Computed values

Formula  Case  Method  Remark  ¹⁷O quadrupole coupling constant (C_Q) [MHz]
low-density a-InGaZnO4 (ρ = 4.75 g/cm³)  O atom (bonded to 2 In and 1 Ga; 3.94 Å from the defect) at an O vacancy (charge 0; the missing O was bonded to 3 In; nearest metals In at 1.9 Å, In at 2.0 Å, In at 3.0 Å, Zn at 3.3 Å and In at 3.6 Å)  LAK on r2SCAN geometries  such values missed their lab check; a learned potential made the glass  3.94